Calculated properties

- tetragonal Al2GaInN4 (space group P-4m2): r2SCAN meta-GGA enthalpy of formation -0.9 eV per atom
- tetragonal germanium ditelluride (GeTe2) (space group I-42d): r2SCAN meta-GGA enthalpy of formation 0.0 eV per atom
- Al2SeS2 (space group P3m1): r2SCAN+rVV10 enthalpy of formation -1.1 eV per atom
- tetragonal Pb3Ag (space group P4/mmm): r2SCAN+rVV10 enthalpy of formation 0.0 eV per atom
- BNH (space group Cmcm): r2SCAN+rVV10 enthalpy of formation -0.8 eV per atom
- tetragonal Pb5Te4I (space group I4/m): r2SCAN meta-GGA enthalpy of formation -0.4 eV per atom
- orthorhombic MnY2Te7 (space group Cmmm): r2SCAN+rVV10 enthalpy of formation -0.9 eV per atom
- monoclinic NbTe3I (space group C2/c): r2SCAN+rVV10 enthalpy of formation -0.4 eV per atom